DFT results

* BaTiAs2O8 [P-3]: HSE06 onset of strong absorption (10 per μm) 4.982 eV, reflectance at 589 nm 9.479 %, refractive index at 589 nm 1.890, extinction coefficient at 589 nm 0.000, refractive index at 193 nm 1.922, extinction coefficient at 193 nm 0.442
* rhombohedral MgVN₂ [R3̄m]: HSE06 net moment 0.25 μB/atom
* Ruddlesden–Popper Sr3V2O7 [I4/mmm], Br substituting for O (site 2 of 3), 1 in 28: r2SCAN spin polarisation near the Fermi level 95.22 %, net spin moment of the cell 9 μB
* orthorhombic ordered Sc₀.₅In₀.₅N(100) surface [Pmma], 11.3 Å slab: vdW-DF-cx work function 3.69 eV
* monoclinic CaCdI₄ [C2/m], nanosheet, 1 layer thick: PET-OMAD-S+D3(BJ) (machine-learned potential) cleavage energy 0.34 J/m2
* Na2UO4 [Pbam], (100) surface, 11.4 Å film: r2SCAN computed band gap 1.85 eV
* orthorhombic RuCu₃Al₈ [C222], neutral Cu monovacancy (site 3 of 3), 36-site supercell, all Δμ = 0 relative to the elemental phases: r2SCAN defect formation energy 1.33 eV
* rhombohedral BaPt₃ [R3̄m], substitutional Sr on the Ba site, 1 out of 8: BEEF-vdW density of states within about 0.4 eV of the Fermi level 0.484 states/eV per atom